Simulation summary

LAK on r2SCAN geometries run on Zr-doped MgZnO₂ (Pmc2₁), 6.25% Zr_Mg, 1.3×10²¹ cm⁻³, ordered alloy supercell, periodic charge-neutral doping, pristine r2SCAN lattice constants, SOC not included (remark: the same calculation in HSE06 missed its lab check) finished: calculated change in the band gap on doping (between the host-like band edges) = -0.025 eV
HSE06 hybrid DFT run on zinc blende GaAs, S-O pair (S(As)–O(As)), charge +1, spin 1/2, about Cs symmetry, nucleus: As with 4 Ga at 2.45 to 2.46 Å, 6.23 Å from the atom with the most spin, mean of 2 alike (remark: this charge is never the stable one; the isotropic part lacks core polarization; in a test radical the isotropic part was over 25% off the all-electron value) finished: isotropic ⁷⁵As hyperfine coupling a = 38.2 MHz, axial ⁷⁵As hyperfine coupling b (A∥ = a + 2b) = 6.05 MHz
HSE06+D3(BJ) run on an S vacancy with added Cl near the interface of amorphous SiO2 on monolayer MoS2, 1.5 Å into the monolayer MoS2 from interface 1 (remark: one site in one model; not checked against measurements) finished: passivation reaction energy (negative if exothermic) exchanging atoms with Cl2 molecules (Fermi level at mid-gap of monolayer MoS2) = -2.64 eV, passivation reaction energy (negative if exothermic) from HCl, releasing 1/2 H2 (Fermi level at mid-gap of monolayer MoS2) = -1.67 eV
rev-vdW-DF2 run on bare tetragonal SrTiO3(001), SrO-ended, ordered monolayer of the carboxylic acid C11H5F17O2 (R-COOH → RCOO* + H*, R = 1H,1H,2H,2H-perfluorodecyl, H* on a surface anion), packing density 1.65 molecules/nm², 1 per supercell finished: number of gauche bonds in the tails = 1 per cell, mean number of bonds to the surface = 3 per molecule, mean bond length from the molecule's O to the surface's Sr = 2.49 Å, bond length from the molecule's F to the surface's Sr = 2.85 Å
r2SCAN meta-GGA run on Ga3AlP4 (P-43m), La on Al's site, an ordered alloy finished: distance from the La atom to its nearest neighbour, P (charge +1) = 2.72 Å, displacement of the La atom from the lattice site (charge +1) = 0.58 Å
r2SCAN with half a core hole run on amorphous Ga-Zn oxide (Ga:Zn = 5:1), O atom (neighbours Ga at 1.82 Å (which has 4 O), Ga at 1.92 Å (5 O), Ga at 1.98 Å (5 O)), defect-free, quenched sample 6, 1 eV broadening, energy scale calibrated to ZnO's measured peak (remark: not checked against measurements; a learned potential made the glass) finished: peak cross-section of the O K-edge absorption (1st of 3 peaks) = 1.02 Mb, peak cross-section of the O K-edge absorption (2nd of 3 peaks) = 1.09 Mb, peak cross-section of the O K-edge absorption (3rd of 3 peaks) = 0.74 Mb
HSE06-D3//r2SCAN+rVV10 run on PH3 adsorbed on bare GaSb(110), coverage 0.63 per nm², intact (remark: the same calculation in r2SCAN+rVV10 missed its lab check) finished: adsorption energy (negative if bound) = -0.96 eV
PBEsol ΔSCF on r2SCAN+rVV10 geometries run on bare AlN(10-10), surface Al atom (bonded to 3 N, and to N of the adsorbate; 0.1 Å above the adsorbate-free surface's top heavy atom; one of 3 alike) beside reacted W(NtBu)2(NMe2)2 (split into C10H24N3W (on Al and N) and C2H6N (on Al)), coverage 0.59 per nm² (remark: its lab check passed, but had no case like this; its calibration, in a metal, may not carry over; other products may be lower) finished: core-level Al 2p3/2 binding energy (from the vacuum level of the adsorbate-free surface, calibrated to one measured line) = 77.59 eV
r2SCAN+rVV10 run on H-containing amorphous SiOCN (11 at.% H, simulated as Si₄₀O₄₀N₁₈C₁₀H₁₄), reaction Si-O + H2S → Si-SH + H-O of one molecule with one Si-O bond, reaction product at one 1.63 Å bond chosen for a low-energy saddle point, where the attacked Si had 4 O neighbours and the leaving O had 2 Si, its other bond lying at 156° to this one (remark: the glass is a bond-switching model) finished: Bader charge of the attacked Si = 3.10 e, Bader charge of the leaving O = -1.50 e, Bader charge of the molecule's S = -0.64 e, Bader charge of the transferred H = 0.68 e
rev-vdW-DF2 on r2SCAN+rVV10 geometries run on amorphous phase of GeSe, reaction Ge-Se + H2 → Ge-H + H-Se of one molecule with one Ge-Se bond, single typical bond, r = 2.38 Å, nearest neighbors 2 Se + 2 Ge for the attacked Ge and 2 Ge for the leaving Se, θ(Ge–Se–Ge) = 105° (remark: barely checked against measurements; a learned potential made the glass; other bonds change too; probably about 0.2 eV too low, to judge by coupled cluster on molecules) finished: transition-state energy (relative to the free gas and the empty glass) = 1.62 eV, activation barrier (from the molecule's lowest state beside the bond) = 1.04 eV
LAK on r2SCAN geometries run on amorphous In-Ga-Zn oxide (In:Ga:Zn = 2:3:1), O atom (bonded to 2 Ga and 1 Zn; 2.65 Å from the defect) at an O vacancy (charge +2; the missing O was bonded to 1 In, 2 Ga and 1 Zn; nearest metals Zn at 2.2 Å, Ga at 2.3 Å, Ga at 2.3 Å, In at 2.5 Å and Ga at 3.3 Å) (remark: such values missed their lab check; a learned potential made the glass; includes a lasting rearrangement of the glass) finished: quadrupole coupling C_Q of ¹⁷O = 4.81 MHz
ωB97M-V/SMD//B3LYP-D4 run on H₃PO₄-assisted hydrolysis of the Si–Ge bond in the SiGe cluster model Si(OH)₃-GeH₃ in aqueous solution, 1 M etchant, 3 more waters treated explicitly, associative channel (remark: this method missed its lab check) finished: electronic energy of the product complex relative to the separated reactants = -127.0 kJ/mol
r2SCAN meta-GGA run on Pt₂Si (I4/mmm, tetragonal), tensile loading in the [001] direction, uniaxial stress state finished: distance between the Pt-Pt neighbours that the load stretches most (at 0% tensile strain) = 2.979 Å, distance between the Pt-Pt neighbours that the load stretches most (at 1% tensile strain) = 3.009 Å, distance between the Pt-Pt neighbours that the load stretches most (at 2.5% tensile strain) = 3.054 Å, distance between the Pt-Pt neighbours that the load stretches most (at 5% tensile strain) = 3.128 Å, distance between the Pt-Pt neighbours that the load stretches most (at 7.5% tensile strain) = 3.203 Å, distance between the Pt-Pt neighbours that the load stretches most (at 10% tensile strain) = 3.277 Å
HSE06 hybrid DFT run on YAG (Y3Al5O12) (Ia-3d), Fe on Y's site (remark: the carriers may be the host's own; a charge may not be stable; this method missed its lab check) finished: highest stable charge = 2 e
r2SCAN meta-GGA run on 4H-SiC (P63mc), Al on Si's site next to Cl on C's site, 4H polytype, charge +2, on the Si site with 4 C at 1.88 to 1.89 Å and the C site with 4 Si at 1.89 Å (remark: such values missed their lab check) finished: initial-state Si 2p binding-energy shift from the perfect crystal (one atom 4.4 Å from the defect's centre) = 1.11 eV
LAK ΔSCF on r2SCAN geometries run on Ga₂O₃ (amorphous), Ga atom (with a share of the trapped electrons; neighbours O at 1.88 and 1.99 Å; H at 1.58 Å; nearest metal Ga at 2.40 Å; 1.0 Å from the defect) at an O vacancy with one H 2.3 Å away (charge -1; as H on metal; the missing O was bonded to 3 Ga; the metals nearest to the vacant site are Ga at 1.0 Å, Ga at 1.7 Å, Ga at 3.0 Å, Ga at 3.5 Å and Ga at 3.6 Å) (remark: not checked against measurements; a learned potential made the glass; metals trap two of the electrons; includes a lasting rearrangement of the glass; without the cell's charged background, about 0.2 eV higher per unit of positive charge) finished: core-level Ga 2p binding-energy shift (relative to its element's mean in the defect-free film) = -0.41 eV
r2SCAN molecular dynamics run on clean W(110) surface after addition of 10.6 Cl/nm², recoil ejection of WCl from the surface, 10.86 eV of recoil energy imparted along the outward normal to the entire WCl moiety, attached via 10 W–W bonds with its W lying 2.38 Å beneath the topmost atom, 0.85 nm² simulation cell, 0 K, single run finished: force pulling the WCl back (at 16.95 fs) = 2.84 eV/Å, force pulling the WCl back (at 35.48 fs) = 3.49 eV/Å, force pulling the WCl back (at 55.93 fs) = 4.32 eV/Å, force pulling the WCl back (at 77.99 fs) = 3.50 eV/Å, force pulling the WCl back (at 106 fs) = 2.46 eV/Å, force pulling the WCl back (at 141.72 fs) = 1.51 eV/Å
HISS run on near-interface Si dangling bond backed by three Si, HfO₂ on Si(001), 0.7 Å into the Si from interface 2, the lower (001) face of Si against HfO2, total charge 0, reaction: Si-H + NH3 → Si-NH2 + H2 (remark: one path at one site in one model; an end point may not be fully relaxed; more than one step, with one saddle converged; the products have a lower arrangement; not checked against measurements) finished: reverse barrier = 1.25 eV
HSE06 on r2SCAN geometries run on a-GaZnO (Ga:Zn = 1:5), O atom (bonded to 1 Ga and 3 Zn; 3.41 Å from the defect) at an O vacancy (charge 0; the missing O was bonded to 2 Ga and 1 Zn; nearest metals Ga at 1.6 Å, Ga at 1.8 Å, Zn at 2.5 Å, Zn at 3.0 Å and Zn at 3.4 Å) (remark: such values missed their lab check; a learned potential made the glass) finished: quadrupole coupling C_Q of ¹⁷O = 2.94 MHz
ωB97X-D3(BJ) run on transition state of the gas-phase abstraction Cu(Me-amd) + NH2 → Cu(CH3NC(CH3)NCH2) + NH3, doublet path; Me-amd: N,N'-dimethylacetamidinate finished: magnitude of the imaginary frequency = 470 cm-1, Cu-N distance (additional bond between the two reactants) = 1.87 Å, Cu-N Mayer bond order (additional bond between the two reactants) = 0.68, total Hirshfeld charge on the first reactant's atoms = 0.20 e, net spin population on the first reactant's atoms = 0.79
HSE06 ΔSCF on r2SCAN+rVV10 geometries run on bare, unpassivated amorphous Al₂O₃, C atom (bonded to 2 C and O, and to O of the surface) of intact adsorbed acetylacetone (enol), adsorbed at a surface density of 0.90 × 10¹⁴ per cm² (remark: one small patch, and a learned potential made the glass; at best metastable, as a reacted form is lower) finished: core-level C 1s binding energy (from the vacuum level of the adsorbate-free surface, calibrated to one measured line) = 294.38 eV
r2SCAN ΔSCF on r2SCAN+rVV10 geometries run on α-cristobalite SiO₂(101) with 4.9 Q³ silanols/nm², O atom (in C10H24N3O3W; bonded to O and C) of the adsorbed product of the step O-W(NtBu)2(NMe2)* + O3 → O-W(NtBu)2(NMeCH2-OOOH)* (earlier: W(NtBu)2(NMe2)2 binds at O-H and loses NMe2 as HNMe2), adsorbed at a surface density of 0.61 × 10¹⁴ per cm² (remark: its lab check passed, but had no case like this; the product may have lower forms; less sure, as electrons probably drifted into a level that the hole pulls down) finished: core-level O 1s binding energy (from the vacuum level of the adsorbate-free surface, calibrated to one measured line) = 539.35 eV, core-level O 1s binding-energy shift (relative to the substrate's own line) = 1.38 eV, final-state (screening) part of the O 1s shift (relative to the substrate's own line) = -0.64 eV
rev-vdW-DF2 run on surface reaction SiH₂I₂_ad → SiH₂I_ad + I_ad on Si-terminated TaSi₂(10-12) in the presence of 7.9 coadsorbed Br per nm², simulation cell of 1.53 nm² in the surface plane (remark: this method missed its lab check on clean surfaces' barriers; the surface itself rearranges; the layer rearranges into a higher form than its reference, and a lower one may exist; an adsorbed state may be short-lived; the layer has a lower arrangement that the search missed; may include a further rebuilding of the surface; only an estimate, as no saddle converged) finished: reverse activation barrier from the separately adsorbed products = 1.84 eV
r2SCAN+rVV10 run on Ti-for-S substitution in a freestanding 1T-phase HfS₂ monolayer (remark: the same atoms are lower as another defect; such values missed their lab check) finished: transition level above valence band (+1/0) = 1.38 eV, transition level below conduction band (+1/0) = 0.25 eV, transition level relative to the vacuum level (+1/0) = -5.33 eV